First-principles data

Crystal; Space group; Functional; K0 [GPa]; measured
GaIr₂Zn; P4/mmm; MACE-MPA-0 (machine-learned potential); 227; -
GeIrLa; P4/nmm; HSE06 hybrid DFT; 68; -
Ta₅V; Cmmm; HSE06 hybrid DFT; 199; -
ordered CsNaCdTe₁.₅Se₀.₅; C2; PET-OMAD-S (machine-learned potential); 17; -
ordered Sr₀.₇₅Ba₀.₂₅S; Cmmm; DFT (PBEsol); 51; -
Lu₂O₆TiZn; R3̄; SevenNet-0 (machine-learned potential); 124; -
CuFe₂MnNi₆Pt₂; I4mm; MACE-MPA-0 (machine-learned potential); 187; -
Hf2V3Cu; R-3m; DFT (PBEsol); 162; -
As₃F₄O₄Sb; P1; rVV10; 18; -
Be2F3I; Cm; PET-MAD-S 1.6+D3(BJ) (machine-learned potential); 14; -
Hf2Cl4I3Br; P1; rVV10; 14; -
hcp Fe; P6₃/mmc; DFT (PBEsol); 328; Fe (α, bcc, Im-3m): bulk modulus = 173 GPa (single crystal, 298 K, derived from measured single-crystal elastic constants)
Cl₂IRb; R3̄m; DFT (PBEsol); 12; -
AlMnNiTi; F4̄3m; PET-OMat-S (machine-learned potential); 180; -
Al₂BOSc₆; Fm3̄m; DFT (PBEsol); 98; -
ordered Mg₀.₂₅Cd₀.₂₅Zn₀.₅O; P4̄2m; DFT (PBEsol); 127; -